Calculations on the (11$\bar{2}$0) Fe$_{4}$MnVSi$_{2}$ surface [R$\bar{3}$m] (slab: large) with learned potential, on a structure that it relaxed and DFT didn't yield a ΔE_O* (MLFF energy and relaxation, not DFT-relaxed) of -1.387 eV.
With learned potential, on a structure that it relaxed and DFT didn't, we obtain for the (001) IrYNaO$_{4}$ surface [Amm2] (slab: large) a ΔE_O* (MLFF energy and relaxation, not DFT-relaxed) of 2.904 eV, a ML-potential ΔE$_{ads}$(OOH) on the ML-relaxed, not DFT-relaxed, structure of 3.82 eV and an adsorption energy difference (O minus OOH) from a machine-learning interatomic potential at its own optimized geometry without DFT reoptimization of -0.92 eV.
With learned potential, on a structure that it relaxed and DFT didn't, we obtain for the (0001) CoMnGe surface [P6$_{3}$mc] (slab: large) a ΔE_O* (MLFF energy and relaxation, not DFT-relaxed) of -1.276 eV.
With learned potential, on a structure that it relaxed and DFT didn't, we obtain for the (110) surface of zinc-blende GaN [F-43m] (slab: large) a ΔE_O* (MLFF energy and relaxation, not DFT-relaxed) of 2.65 eV, a ΔE_S* (MLFF energy and relaxation, not DFT-relaxed) of -0.13 eV and a ΔE_O* − ΔE_S* (ML potential, geometry relaxed by the same potential and not by DFT) of 2.777 eV.
With learned potential, on a structure that it relaxed and DFT didn't, we obtain for the (001) CoMn$_{2}$Ge$_{3}$ surface [Cmmm] (slab: large) a ΔE_O* (MLFF energy and relaxation, not DFT-relaxed) of -0.13 eV.
With learned potential, on a structure that it relaxed and DFT didn't, we obtain for the (211) surface of LaPd4Si2 [P42/mnm] (slab: large) a ΔE_O* (MLFF energy and relaxation, not DFT-relaxed) of -1.58 eV.
With learned potential, on a structure that it relaxed and DFT didn't, we obtain for the (02$\bar{2}$1) GaRh$_{4}$Ge$_{3}$ surface [R3] a ΔE_O* (MLFF energy and relaxation, not DFT-relaxed) of 0.31 eV, a ML-potential ΔE$_{ads}$(OH) on the ML-relaxed, not DFT-relaxed, structure of -0.28 eV and an adsorption energy difference (O minus OH) from a machine-learning interatomic potential at its own optimized geometry without DFT reoptimization of 0.59 eV.
With learned potential, on a structure that it relaxed and DFT didn't, we obtain for the (114) surface of TiPd4Zn3 [I4/mmm] (slab: large) a ΔE_O* (MLFF energy and relaxation, not DFT-relaxed) of -0.94 eV, a ML-potential ΔE$_{ads}$(CO) on the ML-relaxed, not DFT-relaxed, structure of -1.03 eV and an adsorption energy difference (O minus CO) from a machine-learning interatomic potential at its own optimized geometry without DFT reoptimization of 0.10 eV.
With learned potential, on a structure that it relaxed and DFT didn't, we obtain for the (010) TiGeSi surface [Cmcm] (slab: large) a ΔE_O* (MLFF energy and relaxation, not DFT-relaxed) of 0.21 eV.
With learned potential, on a structure that it relaxed and DFT didn't, we obtain for the (10$\bar{1}$0) Pt$_{5}$Ba surface [P6/mmm] a ΔE_O* (MLFF energy and relaxation, not DFT-relaxed) of 0.69 eV.
Calculations on the (101) surface of L10 MnPd [P4/mmm] (slab: large) with learned potential, on a structure that it relaxed and DFT didn't yield a ΔE_O* (MLFF energy and relaxation, not DFT-relaxed) of -0.04 eV.
Calculations on the (110) Co$_{3}$P surface [I$\bar{4}$] (slab: large) with learned potential, on a structure that it relaxed and DFT didn't yield a ΔE_O* (MLFF energy and relaxation, not DFT-relaxed) of 0.79 eV.
Calculations on the (110) Co$_{2}$FeB surface [Pnma] (slab: large) with learned potential, on a structure that it relaxed and DFT didn't yield a ΔE_O* (MLFF energy and relaxation, not DFT-relaxed) of -1.025 eV.
With learned potential, on a structure that it relaxed and DFT didn't, we obtain for the (001) AlCu$_{6}$Li$_{3}$ surface [P2$_{1}$/m] a ΔE_O* (MLFF energy and relaxation, not DFT-relaxed) of -1.84 eV.
With learned potential, on a structure that it relaxed and DFT didn't, we obtain for the (013) InAu$_{5}$Pr$_{3}$ surface [Pmn2$_{1}$] (slab: large) a ΔE_O* (MLFF energy and relaxation, not DFT-relaxed) of -2.01 eV.
With learned potential, on a structure that it relaxed and DFT didn't, we obtain for the (101) PtTa surface [P4/mmm] a ΔE_O* (MLFF energy and relaxation, not DFT-relaxed) of -1.88 eV.